DFT results

According to rev-vdW-DF2, a neutral vacancy on the sulfur sublattice in W2SSe3 (#156) (24-atom supercell, referenced to the pure elements) (remark: doubtful: it includes the strain energy of another functional's geometry) has a defect formation energy of 3.68 eV.
At the PET-OMat-S+D3(BJ) (machine-learned potential) level, neutral interstitial indium in In5P3AsSb (#8) (30-atom supercell, referenced to the pure elements) shows a defect formation energy of 1.93 eV.
At the r2SCAN meta-GGA level, a neutral vacancy on the tantalum sublattice (site 2 of 2) in Ta2Nb4C3 (#8) (27-atom supercell, referenced to the pure elements) (remark: doubtful: it includes the strain energy of another functional's geometry) shows a defect formation energy of 4.90 eV.
According to r2SCAN meta-GGA, a neutral vacancy on the silicon sublattice (site 4 of 7) in Pt7PdGeSi7 (#6) (32-atom supercell, referenced to the pure elements) (remark: doubtful: it includes the strain energy of another functional's geometry) has a defect formation energy of 0.66 eV.